Compound	System	Theory	Remark	Result
a-In-Ga-Zn-O (In:Ga:Zn = 3:1:1) containing an O_i defect	site hosting a peroxo group at defect charge 0, one O having In neighbors at 2.23 and 2.26 Å, its partner In at 2.08 Å and Ga at 2.14 Å	HISS	a learned potential made the glass; not checked against measurements, and a related check on crystals missed; one site in one model	E_CBM - E(2-/0) 0.65 eV; E(2-/0) - E_VBM 2.65 eV
interstitial O2 molecule in a-InGaZnO of composition In:Ga:Zn = 4:1:1	site bordering a void, geometry at charge 0: spin-triplet O2, both O atoms without metal bonds	DFT-HSE06	a learned potential made the glass; not checked against measurements, and a related check on crystals missed; one site in one model	E_CBM - E(2-/0) 0.19 eV; E_CBM - E(1-/0) 0.55 eV; E_CBM - E(2-/1-) -0.18 eV
defect of charge +2 consisting of holes self-trapped as a peroxide in non-crystalline InGaZnO4	on atoms within a few angstroms of one oxygen site at the valence band top, originally bonded to zinc at 1.87 and 1.90 Å and indium at 2.06 Å	DFT-HSE06	a learned potential made the glass; not checked against measurements, and a related check on crystals missed; one site in one model	E_CBM - E(0/2+) 1.93 eV; E(0/2+) - E_VBM 0.64 eV
a-InGaZnO (In:Ga:Zn = 2:1:3) with one O atom replaced by N	site: O, original neighbors: In 2.10 Å, In 2.10 Å, Zn 2.17 Å, In 2.26 Å	HISS	a learned potential made the glass; not checked against measurements, and a related check on crystals missed; one site in one model	E_CBM - E(1-/1+) 0.85 eV; E(1-/1+) - E_VBM 2.34 eV
one N atom replacing one O atom in amorphous Ga-Zn oxide (Ga:Zn atomic ratio 1:1)	on a host O site, original nearest neighbours Ga (1.80 Å), Ga (1.83 Å) and Zn (1.95 Å)	HISS	a learned potential made the glass; not checked against measurements, and a related check on crystals missed; one site in one model	E_CBM - E(1-/1+) 1.51 eV; E(1-/1+) - E_VBM 2.40 eV
interstitial H in amorphous In-W oxide (In:W = 14:1)	156-atom sample no. 1	HSE06 (relaxed in HSE06)	a learned potential made the glass; not checked against measurements; the RPA puts such levels lower in energy	E_c − E(+1/-1) between the ground-state sites of the two charge states (q = -1: hydride only) -1.32 eV; E_C − ε(+1/-1) with each charge state at its lowest-energy site -0.93 eV
STHs (O-O peroxide defect, q = +2) in a-In-Ga-O (In/Ga = 1/1)	on atoms within a few angstroms of one oxygen site at the valence band top, originally bonded to gallium at 1.88 Å and indium at 2.06 and 2.08 Å	DFT-r2SCAN	a learned potential made the glass; not checked against measurements, and a related check on crystals missed; one site in one model; the holes would rather be in the valence band	E_CBM - E(0/2+) 1.50 eV; E(0/2+) - E_VBM -0.02 eV
N on O's site in amorphous In2O3	at an O site originally bonded to In at 2.07 Å, In at 2.08 Å, In at 2.14 Å	HSE06 (relaxed in HSE06)	a learned potential made the glass; not checked against measurements, and a related check on crystals missed; the RPA puts such levels lower in energy; one site in one model	E_CBM - E(1-/1+) 0.24 eV
interstitial O in amorphous In-Zn oxide (In:Zn = 1:1)	at a site where it rests at charge 0 as a peroxide ion, with O bonded to Zn at 1.94 Å, In at 2.22 Å, Zn at 2.38 Å, and O bonded to Zn at 1.95 Å, In at 2.28 Å, Zn at 2.47 Å	DD-PBE0	a learned potential made the glass; not checked against measurements, and a related check on crystals missed; a single hole may be bound too weakly; one site in one model	E_CBM - E(1-/0) 0.29 eV; E_CBM - E(2-/1-) 1.31 eV; E(1-/0) - E_VBM 2.37 eV; E(2-/1-) - E_VBM 1.35 eV
one F atom replacing one O atom in amorphous Ga-Zn oxide (Ga:Zn atomic ratio 5:1)	on a threefold-coordinated O site with Ga neighbors at 1.85, 1.86 and 1.96 Å in the pristine host	DFT-HSE06	a learned potential made the glass; not checked against measurements; one site in one model; may include the glass's own relaxation	E_CBM - E(1-/1+) -0.16 eV
O2 as a molecular interstitial in an amorphous oxide with cation composition In:Ga = 3:1	site by a void, relaxed structure for q = 0: triplet O2, r(O–In) = 2.49 Å at one end, no O–metal bond at the other	DD-PBE0	a learned potential made the glass; not checked against measurements, and a related check on crystals missed; one site in one model	E_CBM - E(2-/0) 0.42 eV; E_CBM - E(1-/0) 0.61 eV; E_CBM - E(2-/1-) 0.24 eV
a-In-Ga-Zn-O (In:Ga:Zn = 5:1:6) containing an O_i defect	site geometry at q = 0: peroxide, O(1)–Zn 2.04 Å, O(1)–In 2.22 Å, O(2)–In 2.36, 2.44, 2.47 Å	DFT-r2SCAN	a learned potential made the glass; not checked against measurements, and a related check on crystals missed; the RPA puts such levels lower in energy; one site in one model; includes a lasting rearrangement of the glass	E_CBM - E(2-/0) 0.58 eV
one F atom replacing one O atom in amorphous In-Ga oxide (In:Ga atomic ratio 2:1)	on a host O site, original nearest neighbours Ga (1.86 Å), Ga (1.94 Å) and In (2.26 Å)	DFT-r2SCAN	a learned potential made the glass; not checked against measurements; one site in one model; in a larger cell the conduction band may take its electrons; includes a lasting rearrangement of the glass	E_CBM - E(1-/1+) -1.38 eV
one N atom replacing one O atom in amorphous In-Zn oxide (In:Zn atomic ratio 1:5)	4-fold O site, pre-defect Zn–O distances 1.95/1.96/1.96/2.01 Å	DFT-HSE06	a learned potential made the glass; not checked against measurements, and a related check on crystals missed; a single hole may be bound too weakly; one site in one model	E_CBM - E(0/1+) 0.39 eV; E_CBM - E(1-/0) 0.84 eV; E(0/1+) - E_VBM 1.59 eV; E(1-/0) - E_VBM 1.14 eV
interstitial O in amorphous In-Ga-Zn oxide (In:Ga:Zn = 5:1:3)	at a site where it rests at charge 0 as a peroxide ion, with O bonded to Zn at 1.97 Å, In at 2.35 Å, and O bonded to In at 2.11 Å, In at 2.16 Å	DD-PBE0	a learned potential made the glass; not checked against measurements, and a related check on crystals missed; one site in one model	E_CBM - E(2-/0) 0.88 eV; E(2-/0) - E_VBM 1.90 eV
one F atom replacing one O atom in amorphous In-Zn oxide (In:Zn atomic ratio 1:3)	site: O, original neighbors: Zn 1.93 Å, Zn 1.96 Å, In 2.17 Å, Zn 2.19 Å	DFT-HSE06	a learned potential made the glass; not checked against measurements; one site in one model	E_CBM - E(1-/1+) -0.93 eV